formula & space group & case & theory & remark & result \\
\hline
tetragonal Al$_{4}$Si(101) slab & No. 87 & slab thickness = 13.5 Å & DFT (PBEsol) & - & surface energy per unit area 1.10 J/m2 \\
CaIr2SiGe & P4/nmm & - & r2SCAN-L & doubtful: it includes the strain energy of another functional's geometry & ΔH$_{f}$ -0.78 eV/atom \\